- CrB-type NiB, Se on the B site, 1/12 substitution: HISS density of states within about 0.4 eV of the Fermi level 0.228 states/eV per atom
- CaF2-type NiSi$_2$, Mn on the Si site, 1/16 substitution: HISS density of states within about 0.4 eV of the Fermi level 0.145 states/eV per atom, spin polarisation near the Fermi level 5.65 %, net spin moment of the cell 4.72 μB, largest spin moment on one atom 4.162 μB
- IrO2 (space group Pa-3), Cd substituting for Ir, 6.25% Cd: HISS density of states within about 0.4 eV of the Fermi level 0.325 states/eV per atom
- Tl$_2$VF$_6$ (space group Fm$\bar{3}$m): SCAN+rVV10 density of states within about 0.4 eV of the Fermi level 0.462 states/eV per atom, spin polarisation near the Fermi level 100 %, largest spin moment on one atom 1.016 μB
- SmCoIn$_5$ (space group P4/mmm), neutral In vacancy (12-fold site), supercell of 28 atoms: BEEF-vdW (remark: not the ground state) density of states within about 0.4 eV of the Fermi level 1.298 states/eV per atom, spin polarisation near the Fermi level 58.52 %, net spin moment of the cell 23.17 μB, largest spin moment on one atom 5.483 μB
- Zr3TiMoC5 (space group Cm), neutral C vacancy (site 5 of 5), 30-atom cell: HSE06 density of states within about 0.4 eV of the Fermi level 0.168 states/eV per atom
- LaCu$_6$In$_6$ (space group C2/m): r2SCAN density of states within about 0.4 eV of the Fermi level 0.257 states/eV per atom
- TaCr$_3$Al$_2$C$_2$ (space group P3m1): TM density of states within about 0.4 eV of the Fermi level 0.730 states/eV per atom
- TaW$_3$S$_5$Se$_3$ (space group Cm): r2SCAN+SOC density of states within about 0.4 eV of the Fermi level 0.234 states/eV per atom
- ordered Ta$_{0.5}$Nb$_{0.5}$N (space group P3m1), Ti on the Nb site (site 4 of 4), 8.33% Ti-doped: r2SCAN density of states within about 0.4 eV of the Fermi level 0.209 states/eV per atom
- Sc$_3$GeTe$_2$ (space group C2/c), Sb on the Ge site, 1/6 substitution: r2SCAN density of states within about 0.4 eV of the Fermi level 0.434 states/eV per atom
- AuGeAs$_2$ (space group I$\bar{4}$2d), Cu on the Au site, 1/8 substitution: HSE06 density of states within about 0.4 eV of the Fermi level 0.352 states/eV per atom
- In$_2$HgTe$_2$ (space group P$\bar{1}$): SOGGA density of states within about 0.4 eV of the Fermi level 0.357 states/eV per atom
- Sc$_6$Ir$_5$Pt (space group Cmmm): HSE06 density of states within about 0.4 eV of the Fermi level 0.237 states/eV per atom
- InAl$_3$N$_2$P$_2$ (space group P3m1): PBEsol density of states within about 0.4 eV of the Fermi level 0.116 states/eV per atom
- cubic perovskite BaNbO3 (space group Pm-3m), W substituting for Nb, 1 in 7: r2SCAN+SOC density of states within about 0.4 eV of the Fermi level 0.262 states/eV per atom
- MgLa$_2$Pd$_2$ (space group P4/mbm), neutral O interstitial defect, supercell of 30 atoms: SCAN+rVV10 density of states within about 0.4 eV of the Fermi level 0.639 states/eV per atom
- Pt$_2$Si$_3$ (space group P6$_3$/mmc), Pb on the Pt site, 25% Pb-doped: r2SCAN density of states within about 0.4 eV of the Fermi level 0.282 states/eV per atom
- FeCoNiAl (space group F$\bar{4}$3m), Mn on the Co site, 1/8 substitution: HSE12s density of states within about 0.4 eV of the Fermi level 0.237 states/eV per atom, spin polarisation near the Fermi level -9.75 %, largest spin moment on one atom 3.762 μB
- ordered Ge$_{3.5}$Si$_{2.5}$C (space group R3m), neutral C self-interstitial, supercell of 42 atoms: HSE06 density of states within about 0.4 eV of the Fermi level 0.116 states/eV per atom
- MgCu2Zn10 (space group P-1), neutral Cu vacancy, 26-atom cell: HSE06 density of states within about 0.4 eV of the Fermi level 0.260 states/eV per atom
- Zr$_4$GaN$_3$ (space group P6$_3$/mmc): HSE06 density of states within about 0.4 eV of the Fermi level 0.216 states/eV per atom
- GeSi7 (space group R-3m), under +0.8% of biaxial strain in the (0001) plane ({111} on the underlying cubic axes): PBEsol density of states within about 0.4 eV of the Fermi level 0.462 states/eV per atom
- CaLaPt$_4$Sn$_2$ (space group P$\bar{6}$m2), Sb on the Sn site, 1/8 substitution: optB88-vdW density of states within about 0.4 eV of the Fermi level 0.500 states/eV per atom